Computed values

Q: What does our DFT code (r2SCAN) give for sodium-doped SnS with a dopant concentration of 10^17.5 cm⁻³, grown at 700 °C and anion share 1 (remark: in holes, at the solubility limit)?
A: The log10 doping limit (cm⁻³) is 20.74.

Q: What does HSE (33% exact exchange) defect energies in mass action give for zinc-doped GaSb with a dopant concentration of 10^20.36 cm⁻³, grown at 700 °C and anion share 0.8 (remark: in holes, at the solubility limit)?
A: The log10 doping limit (cm⁻³) is 20.53.

Q: What does our DFT code (r2SCAN) give for silver-doped SnSe with a dopant concentration of 10^20 cm⁻³, grown at 700 °C and anion share 1 (remark: in holes, at the solubility limit)?
A: The log10 doping limit (cm⁻³) is 20.47.

Q: What does VASP (PBEsol with hybrid band edges) give for Ga-doped Ge (10^20.01 cm⁻³) grown at 750 °C (remark: in holes, at the solubility limit)?
A: The log10 doping limit (cm⁻³) is 20.54.

Q: What does VASP (PBEsol with hybrid band edges) give for zinc-doped GaAs with a dopant concentration of 10^20.45 cm⁻³, grown at 900 °C and anion share 0.65 (remark: in holes, at the solubility limit)?
A: The log10 doping limit (cm⁻³) is 20.19.

Task: estimate the VASP (PBEsol) result for WS2, doped with 10^15.6 cm⁻³ Ta, grown at 900 °C with anion share 0 (remark: in holes, at the solubility limit).
Answer: log10 doping limit (cm⁻³) 20.87

Q: What does VASP (PBEsol with hybrid band edges) give for zinc-doped GaSe with a dopant concentration of 10^16.5 cm⁻³, grown at 900 °C and anion share 0 (remark: in holes, at the solubility limit)?
A: The log10 doping limit (cm⁻³) is 14.70.